First-principles data

When ZnGa26N27 [F-43m] (element: N) is calculated with r2SCAN, harmonic, the square root of the one-axis MSD of nitrogen atoms at 298 K calculated with the r²SCAN functional is 0.063 angstrom.